First-principles data

Within r²SCAN+rVV10, RbLiTcCl6 (P-31c, trigonal) is found to have an E above hull of 57 meV atom⁻¹, a cohesive energy of the solid of 3.49 eV atom⁻¹ and a ρ of 2.65 g/cm3.
Y2GaAlC (P4/mmm, tetragonal) was studied in r2SCAN, where its ⟨q_Bader⟩(Y) equals 1.62 e, its ⟨q_Bader⟩(Ga) equals -1.74 e, its ⟨q_Bader⟩(Al) equals 1.40 e and its ⟨q_Bader⟩(C) equals -2.89 e.
Sr2Zn4Ga3Ge (P-4m2, tetragonal) was studied in r2SCAN, where its Im ε_inter at ħω = 0.5 eV equals 64, its Im ε_inter at ħω = 0.75 eV equals 36, its Im ε_inter at ħω = 1 eV equals 22, its Im ε_inter at ħω = 1.25 eV equals 17, its Im ε_inter at ħω = 1.5 eV equals 19 and its Im ε_inter at ħω = 2 eV equals 13.
Ca4MgGa (C2/c) was studied in r2SCAN, where its ⟨q_Bader⟩(Ca) equals 1.15 e, its ⟨q_Bader⟩(Mg) equals -2.29 e and its ⟨q_Bader⟩(Ga) equals -2.33 e.
Within r²SCAN+rVV10, Ba2ScPd3Sb4 (P-4m2, tetragonal) is found to have an Im ε_inter at ħω = 3 eV of 11 and an Im ε_inter at ħω = 5 eV of 7.7.
Within r2SCAN, Ba2AgPuO6 (C2/m) is found to have an E above hull of 0.0 meV atom⁻¹, a cohesive energy of the solid of 5.23 eV atom⁻¹, a ρ of 7.50 g/cm3 and a formation energy per atom including spin-orbit coupling of -2.566 eV atom⁻¹.
BaNp6F25 (R-3m) was studied in r²SCAN+U, where its average volume per atom equals 15 Å3/atom.
Y2NiAl4Ge2 (I4/mmm, tetragonal) was studied in r2SCAN, where its single-crystal elastic constant C11 equals 180 GPa, its single-crystal elastic constant C12 equals 56.7 GPa, its single-crystal elastic constant C13 equals 47.1 GPa, its single-crystal elastic constant C33 equals 212 GPa, its single-crystal elastic constant C44 equals 60.7 GPa and its single-crystal elastic constant C66 equals 76.7 GPa.
Within r2SCAN, VMn3Ga2C2 (P3m1, trigonal) is found to have an E_f of -0.3 eV atom⁻¹.
C16H17CuNO4S (P-1, triclinic) was studied in r²SCAN+rVV10, where its m*h (22° off [111]) equals 3.3 m_0, its m*h (18° off [1−10]) equals 12 m_0 and its m*h (9° off [10−1]) equals 24 m_0.
CuRe2(NH3)4O8 (P-1, triclinic) was studied in r²SCAN+rVV10, where its VB effective density of states at 300 K equals 9.6e+20 cm^-3, its energy offset ΔE to the next same-spin valence band equals 1.10 eV and its energy separation between the spin-up and spin-down valence-band maxima equals 0.59 eV.
Within r²SCAN+rVV10, YTeSe (Immm) is found to have a ⟨q_Bader⟩(Y) of 1.91 e, a ⟨q_Bader⟩(Te) of -0.64 e and a ⟨q_Bader⟩(Se) of -1.27 e.
Within r2SCAN, YMoN3 (Pmc2_1, orthorhombic) is found to have a hole mass parallel to the c-axis of 0.84 m_0, a b-axis hole mass mh,b of 1.1 m_0 and a hole mass along the a-axis of 2.3 m_0.
Within r2SCAN, scheelite-type PrAsO4 is found to have a single-crystal elastic constant C11 of 232 GPa, a single-crystal elastic constant C12 of 122 GPa, a single-crystal elastic constant C13 of 101 GPa, a single-crystal elastic constant C33 of 205 GPa, a single-crystal elastic constant C44 of 63.7 GPa and a single-crystal elastic constant C66 of 78.7 GPa.
Within r2SCAN, CuInTiS3 (P2_1/m, monoclinic) is found to have an electron effective mass along b of 0.62 m_0, an electron effective mass at 11° from [10−1] of 1.1 m_0 and an electron effective mass at 5° from [101] of 6.6 m_0.
Within r2SCAN, CaAu4In5 (C2/m, monoclinic) is found to have a nearest-neighbour Au–In distance of 2.74 Å and a nearest-neighbour Ca–Au distance of 3.00 Å.